DFT results

r2SCAN meta-GGA gives Mo at the coincidence interface of Rh(111) with TiN(001) (most stable site, one solute atom per 1.00 nm², matched at 16:11 surface cells, rotated by 4.3°, TiN strained by 2.4% and -0.8%) (remark: an idealized interface, with no sites tried inside the TiN) a closest Mo-Rh separation at the solute atom of 2.61 Å, a Bader charge of the molybdenum solute of 1.08 e, a m_Hirshfeld of the Mo solute of 0.00 μB and a Voronoi polyhedral volume of the Mo solute atom of 13.8 Å3. r2SCAN meta-GGA predicts that Mo segregated at the Σ9 (221)[1-10] symmetric tilt grain boundary in fcc Rh (most stable site, one solute atom per 0.87 nm²) has a closest Mo-Rh separation at the solute atom of 2.62 Å, a Bader charge of the molybdenum solute of 1.10 e and a Voronoi polyhedral volume of the Mo solute atom of 13.5 Å3.